Simulation summary

Calculations on Ga6PSb5 (space group Pmm2) with PET-OMat-S (machine-learned potential) yield a Hill shear modulus of 30.12 GPa, an E_Hill of 74.53 GPa, a Poisson's ratio (Voigt–Reuss–Hill average) of 0.237, an empirically predicted hardness HV of 4.549 GPa, a polycrystalline longitudinal elastic wave velocity vl of 4.112 km/s and a S-wave velocity of the polycrystalline material of 2.414 km/s.
Calculations on monoclinic K2Na2Cu4TeSe3 (space group Cm, no. 8) with PET-OMAD-S+D3(BJ) (machine-learned potential) yield a Hill shear modulus of 28.38 GPa, an E_Hill of 70.39 GPa, an ω_max(Γ) of the simulation cell of 255.3 cm-1, a mixing energy relative to KNaCu2Te2 and KNaCu2Se2 in the P-3m1 structure of 11.30 meV/atom, a Poisson's ratio (Voigt–Reuss–Hill average) of 0.240 and a polycrystalline longitudinal elastic wave velocity vl of 4.102 km/s.
With SevenNet-0 (machine-learned potential), we obtain for monoclinic Cu2Al2SO3 (space group Cm, no. 8) a Hill shear modulus of 38.92 GPa, an E_Hill of 104.9 GPa, a Poisson's ratio (Voigt–Reuss–Hill average) of 0.347, a polycrystalline longitudinal elastic wave velocity vl of 5.926 km/s, a S-wave velocity of the polycrystalline material of 2.865 km/s and a Debye characteristic temperature from elastic data of 425.6 K.
Calculations on BaIr2Sb2 (space group I4/mmm) with PET-OMat-S (machine-learned potential) yield a Hill shear modulus of 22.49 GPa, an E_Hill of 59.84 GPa, an elastic modulus C11 of 113.9 GPa, an elastic modulus C12 of 64.98 GPa, an elastic modulus C13 of 51.64 GPa and an elastic modulus C33 of 49.61 GPa.
Calculations on monoclinic NaSnH (space group P2_1/m, no. 11) with GGA-PBEsol yield a Hill shear modulus of 12.52 GPa, an E_Hill of 31.26 GPa, a Poisson's ratio (Voigt–Reuss–Hill average) of 0.249, a polycrystalline longitudinal elastic wave velocity vl of 3.137 km/s, a S-wave velocity of the polycrystalline material of 1.814 km/s and a Debye characteristic temperature from elastic data of 218.1 K.
With PET-OMat-S (machine-learned potential), we obtain for tetragonal V8MoWAl2 (space group I4/mmm, no. 139) a Hill shear modulus of 53.81 GPa, an E_Hill of 146.0 GPa, an ω_max(Γ) of the simulation cell of 344.0 cm-1, a mixing energy relative to V4MoAl and V4WAl in the P4/mmm structure of 0.450 meV/atom, a Poisson's ratio (Voigt–Reuss–Hill average) of 0.356 and a polycrystalline longitudinal elastic wave velocity vl of 5.774 km/s.
With GGA-PBEsol, we obtain for tetragonal KGaPo2 (space group I4/mcm, no. 140) a Hill shear modulus of 11.17 GPa, an E_Hill of 28.09 GPa, an elastic modulus C11 of 30.87 GPa, an elastic modulus C12 of 13.98 GPa, an elastic modulus C13 of 9.11 GPa and an elastic modulus C33 of 49.50 GPa.
With MACE-MPA-0 (machine-learned potential), we obtain for tetragonal Hf3NbC2N2 (space group P4mm, no. 99) a Hill shear modulus of 153.0 GPa, an E_Hill of 386.6 GPa, an elastic modulus C11 of 495.9 GPa, an elastic modulus C12 of 200.8 GPa, an elastic modulus C13 of 147.3 GPa and an elastic modulus C33 of 473.9 GPa.
Calculations on Al2In2NP2As (space group Pm) with GGA-PBEsol yield a Hill shear modulus of 37.56 GPa, an E_Hill of 97.84 GPa, an ω_max(Γ) of the simulation cell of 669.3 cm-1, a mixing energy relative to Al4NP2As and In4NP2As in the Pm structure of -45.17 meV/atom, a Poisson's ratio (Voigt–Reuss–Hill average) of 0.302 and an empirically predicted hardness HV of 5.672 GPa.
Calculations on HfTh2O3I6 (space group Cm) with MACE-MPA-0+D3(BJ) (machine-learned potential) yield a Hill shear modulus of 16.05 GPa, an E_Hill of 42.09 GPa, an ω_max(Γ) of the simulation cell of 507.6 cm-1, a mixing energy relative to ThOI2 and HfOI2 in the R3m structure of 23.17 meV/atom and a Poisson's ratio (Voigt–Reuss–Hill average) of 0.311.
With PET-MAD-S 1.6 (machine-learned potential), we obtain for tetragonal Li2CuBiS4 (space group I-42m, no. 121) a Hill shear modulus of 17.79 GPa, an E_Hill of 46.93 GPa, an elastic modulus C11 of 60.03 GPa, an elastic modulus C12 of 41.80 GPa, an elastic modulus C13 of 33.26 GPa and an elastic modulus C33 of 54.67 GPa.
Calculations on NbIrCo4 (space group F-43m) with PET-OMat-S (machine-learned potential) yield a Hill shear modulus of 87.32 GPa, an E_Hill of 228.0 GPa, an elastic modulus C11 of 316.2 GPa, an elastic modulus C12 of 135.3 GPa, an elastic modulus C44 of 85.28 GPa and a Poisson's ratio (Voigt–Reuss–Hill average) of 0.306.
Calculations on monoclinic Cu2Ga2Te3S (space group C2, no. 5) with PET-MAD-S 1.6 (machine-learned potential) yield a Hill shear modulus of 27.10 GPa, an E_Hill of 70.24 GPa, an ω_max(Γ) of the simulation cell of 291.1 cm-1, a mixing energy relative to CuGaS2 and CuGaTe2 in the I-42d structure of 28.84 meV/atom, a Poisson's ratio (Voigt–Reuss–Hill average) of 0.296 and a polycrystalline longitudinal elastic wave velocity vl of 4.062 km/s.
Calculations on orthorhombic AgCd2GaTe4 (space group Pmn2_1, no. 31) with MACE-MPA-0 (machine-learned potential) yield a Hill shear modulus of 13.11 GPa, an E_Hill of 34.88 GPa, a Poisson's ratio (Voigt–Reuss–Hill average) of 0.331, a polycrystalline longitudinal elastic wave velocity vl of 3.065 km/s, a S-wave velocity of the polycrystalline material of 1.541 km/s and a Debye characteristic temperature from elastic data of 158.3 K.
Calculations on orthorhombic RuIn2 (space group Fddd, no. 70) with PET-OMAD-S (machine-learned potential) yield a Hill shear modulus of 46.47 GPa, an E_Hill of 124.6 GPa, a Poisson's ratio (Voigt–Reuss–Hill average) of 0.340, a polycrystalline longitudinal elastic wave velocity vl of 4.343 km/s, a S-wave velocity of the polycrystalline material of 2.136 km/s and a Debye characteristic temperature from elastic data of 272.6 K.
With GAM, we obtain for Mg2GeSiN4 (space group I-4) a Hill shear modulus of 97.96 GPa, an E_Hill of 242.6 GPa, an elastic modulus C11 of 263.9 GPa, an elastic modulus C12 of 83.49 GPa and an elastic modulus C13 of 127.2 GPa.
With LDA, we obtain for tetragonal Ga4NAs2Sb (space group I-4, no. 82) a Hill shear modulus of 46.15 GPa, an E_Hill of 117.0 GPa, an elastic modulus C11 of 128.5 GPa, an elastic modulus C12 of 61.31 GPa, an elastic modulus C13 of 62.95 GPa and an elastic modulus C33 of 124.2 GPa.
Calculations on tetragonal RbCd4P2As (space group P4/mmm, no. 123) with PET-OMat-S (machine-learned potential) yield a Hill shear modulus of 8.71 GPa, an E_Hill of 23.43 GPa, an elastic modulus C11 of 64.49 GPa, an elastic modulus C12 of 15.51 GPa, an elastic modulus C13 of 11.84 GPa and an elastic modulus C33 of 32.24 GPa.
Calculations on orthorhombic Ti2ZnGe3 (space group Amm2, no. 38) with PET-OMAD-S (machine-learned potential) yield a Hill shear modulus of 74.85 GPa, an E_Hill of 184.5 GPa, a Poisson's ratio (Voigt–Reuss–Hill average) of 0.233, a polycrystalline longitudinal elastic wave velocity vl of 5.602 km/s, a S-wave velocity of the polycrystalline material of 3.307 km/s and a Debye characteristic temperature from elastic data of 439.2 K.
Calculations on tetragonal LaZrAs (space group P4/nmm, no. 129) with PET-MAD-S 1.6 (machine-learned potential) yield a Hill shear modulus of 30.55 GPa, an E_Hill of 78.83 GPa, an elastic modulus C11 of 103.7 GPa, an elastic modulus C12 of 73.88 GPa, an elastic modulus C13 of 35.19 GPa and an elastic modulus C33 of 84.38 GPa.
Calculations on Hg8SSe7 (space group P3m1) with Stillinger-Weber (force field) yield a Hill shear modulus of 19.41 GPa, an E_Hill of 51.95 GPa, an elastic modulus C11 of 80.99 GPa, an elastic modulus C12 of 41.91 GPa, an elastic modulus C13 of 37.81 GPa and an elastic modulus C33 of 84.70 GPa.
With PET-OMat-S (machine-learned potential), we obtain for hexagonal MoCo5 (space group P-62m, no. 189) a Hill shear modulus of 102.7 GPa, an E_Hill of 259.8 GPa, an elastic modulus C11 of 335.4 GPa, an elastic modulus C12 of 138.3 GPa, an elastic modulus C13 of 87.01 GPa and an elastic modulus C33 of 365.5 GPa.
With PET-MAD-S 1.6 (machine-learned potential), we obtain for LuNbN2 (space group P63/mmc) a Hill shear modulus of 161.3 GPa, an E_Hill of 386.8 GPa, an elastic modulus C11 of 423.9 GPa, an elastic modulus C12 of 111.6 GPa, an elastic modulus C13 of 103.8 GPa and an elastic modulus C33 of 443.9 GPa.
With MACE-MPA-0 (machine-learned potential), we obtain for MgCdO2 (space group R3m) a Hill shear modulus of 31.37 GPa, an E_Hill of 84.85 GPa, an elastic modulus C11 of 142.2 GPa, an elastic modulus C12 of 64.33 GPa, an elastic modulus C13 of 65.17 GPa and an elastic modulus C33 of 197.8 GPa.
With EAM (force field), we obtain for AgZr6Al (space group P4/mmm) a Hill shear modulus of 25.85 GPa, an E_Hill of 70.89 GPa, an elastic modulus C11 of 107.1 GPa, an elastic modulus C12 of 83.67 GPa, an elastic modulus C13 of 84.06 GPa and an elastic modulus C33 of 106.3 GPa.
With MACE-MPA-0+D3(BJ) (machine-learned potential), we obtain for triclinic In5GaAsP3Sb2 (space group P1, no. 1) a Hill shear modulus of 21.98 GPa, an E_Hill of 58.71 GPa, an ω_max(Γ) of the simulation cell of 318.7 cm-1, a mixing energy relative to In5GaP4Sb2 and In5GaAs4Sb2 in the C222 structure of -2.720 meV/atom, a Poisson's ratio (Voigt–Reuss–Hill average) of 0.335 and an empirically predicted hardness HV of 3.319 GPa.
Calculations on monoclinic Cs5RbAu4I2 (space group C2/m, no. 12) with MACE-MPA-0 (machine-learned potential) yield a Hill shear modulus of 4.67 GPa, an E_Hill of 11.80 GPa, an ω_max(Γ) of the simulation cell of 81.08 cm-1, a mixing energy relative to Cs3Au2I and Rb3Au2I in the Immm structure of 1.683 meV/atom, a Poisson's ratio (Voigt–Reuss–Hill average) of 0.262 and a polycrystalline longitudinal elastic wave velocity vl of 1.734 km/s.
With SevenNet-0 (machine-learned potential), we obtain for Na2PdO3 (space group C2/m) a Hill shear modulus of 45.56 GPa, an E_Hill of 116.3 GPa, a Poisson's ratio (Voigt–Reuss–Hill average) of 0.277, a polycrystalline longitudinal elastic wave velocity vl of 5.532 km/s, a S-wave velocity of the polycrystalline material of 3.075 km/s and a Debye characteristic temperature from elastic data of 451.6 K.
With PET-OMAD-S+D3(BJ) (machine-learned potential), we obtain for rhombohedral Cd2Zn3SeTe4 (space group R3m, no. 160) a Hill shear modulus of 18.14 GPa, an E_Hill of 48.74 GPa, an elastic modulus C11 of 80.63 GPa, an elastic modulus C12 of 38.89 GPa, an elastic modulus C13 of 34.55 GPa and an elastic modulus C33 of 90.18 GPa.
With SevenNet-l3i5 (machine-learned potential), we obtain for cubic LuIrCoIn (space group F-43m, no. 216) a Hill shear modulus of 33.87 GPa, an E_Hill of 93.97 GPa, an elastic modulus C11 of 170.3 GPa, an elastic modulus C12 of 123.0 GPa, an elastic modulus C44 of 43.07 GPa and a Poisson's ratio (Voigt–Reuss–Hill average) of 0.387.
With PET-OMat-S (machine-learned potential), we obtain for cubic LiNbCu4 (space group F-43m, no. 216) a Hill shear modulus of 49.03 GPa, an E_Hill of 128.5 GPa, an elastic modulus C11 of 160.9 GPa, an elastic modulus C12 of 88.90 GPa, an elastic modulus C44 of 60.27 GPa and a Poisson's ratio (Voigt–Reuss–Hill average) of 0.310.
With GGA-PBEsol, we obtain for HgCdSSe (space group P63mc) a Hill shear modulus of 15.27 GPa, an E_Hill of 41.96 GPa, an elastic modulus C11 of 77.61 GPa, an elastic modulus C12 of 48.91 GPa, an elastic modulus C13 of 39.65 GPa and an elastic modulus C33 of 86.77 GPa.